First-principles data

We ran r2SCAN with half a core hole on an O atom (neighbours Ga at 2.01 Å (which has 4 O), In at 2.17 Å (5 O), In at 2.19 Å (6 O), In at 2.22 Å (5 O); 1.63 Å from the defect) at an O vacancy (charge +2; the missing O was bonded to 4 In; nearest metals In at 2.1 Å, In at 2.2 Å, In at 2.2 Å, In at 2.2 Å and Ga at 3.4 Å) in indium gallium oxide (amorphous, 1 In per 1 Ga) (convolved with a 1 eV broadening function, energies calibrated on the observed peak of ZnO) (remark: not checked against measurements; a learned potential made the glass) and found that its O K-edge absorption cross section at the 1st of 4 peaks is 1.23 Mb, its O K-edge XANES peak height (absolute cross section, 2nd of 4 peaks) is 1.01 Mb, its absolute height of the 3rd of 4 oxygen K-edge absorption peaks is 0.67 Mb and its O K-edge XAS intensity at the top of peak 4 of 4 (as a cross section) is 0.43 Mb.

We ran r2SCAN with a full core hole on an O atom (neighbours Ga at 1.86 Å (which has 4 O), In at 2.09 Å (5 O), In at 2.22 Å (5 O); 2.57 Å from the defect) at an O vacancy (charge 0; the missing O was bonded to 3 In and 1 Ga; nearest metals Ga at 1.6 Å, In at 2.0 Å, In at 2.3 Å, In at 2.7 Å and Ga at 3.4 Å) in amorphous In-Ga oxide (In:Ga = 3:1) (1 eV broadening, energy scale calibrated to ZnO's measured peak) (remark: not checked against measurements; a learned potential made the glass; it may ionize in a larger cell) and found that its O K-edge absorption cross section at the 1st of 3 peaks is 0.92 Mb, its O K-edge XANES peak height (absolute cross section, 2nd of 3 peaks) is 0.90 Mb and its absolute height of the 3rd of 3 oxygen K-edge absorption peaks is 0.51 Mb.

When an O atom (neighbours Zn at 2.03 Å (which has 4 O), In at 2.15 Å (5 O), In at 2.28 Å (5 O), In at 2.32 Å (5 O); 2.6 Å from the defect) at an O vacancy (charge +2; the missing O was bonded to 4 In and 1 Zn; nearest metals Zn at 2.2 Å, In at 2.5 Å, In at 2.6 Å, In at 2.7 Å and In at 2.8 Å) in indium zinc oxide (amorphous, 5 In per 1 Zn) (convolved with a 1 eV broadening function, energies calibrated on the observed peak of ZnO) is calculated with r2SCAN with a full core hole (remark: not checked against measurements; a learned potential made the glass), the O K-edge absorption cross section at the 1st of 3 peaks is 1.05 Mb, the O K-edge XANES peak height (absolute cross section, 2nd of 3 peaks) is 0.77 Mb and the absolute height of the 3rd of 3 oxygen K-edge absorption peaks is 0.43 Mb.

We ran LAK with a full core hole on r2SCAN geometries on an O atom (neighbours Ga at 1.88 Å (which has 5 O), Ga at 1.92 Å (5 O), Ga at 1.92 Å (5 O)) in indium gallium oxide (amorphous, 1 In per 5 Ga) (no defects, quench #7, broadening = 1 eV, energy calibrated to expt. ZnO peak) (remark: not checked against measurements; a learned potential made the glass) and found that its O K-edge absorption cross section at the 1st of 3 peaks is 1.14 Mb, its O K-edge XANES peak height (absolute cross section, 2nd of 3 peaks) is 1.05 Mb and its absolute height of the 3rd of 3 oxygen K-edge absorption peaks is 0.51 Mb.